SevenNet-l3i5 (machine-learned potential) predicts that CrPd2Ni3P3 (Amm2) has a transverse acoustic velocity vT in polycrystalline form of 1.967 km/s and a Debye temperature from elastic constants of 289.3 K.
DFT (PBEsol) gives Ga4Al3N7 (R3m) a transverse acoustic velocity vT in polycrystalline form of 4.733 km/s and a Debye temperature from elastic constants of 704.3 K.
PET-MAD-S 1.6 (machine-learned potential) predicts that Sc6BiSb2S3 (C2/m) has a transverse acoustic velocity vT in polycrystalline form of 3.107 km/s and a Debye temperature from elastic constants of 369.1 K.
DFT (PBEsol) gives AgPbAsO4 (P-1) a transverse acoustic velocity vT in polycrystalline form of 1.640 km/s and a Debye temperature from elastic constants of 219.8 K.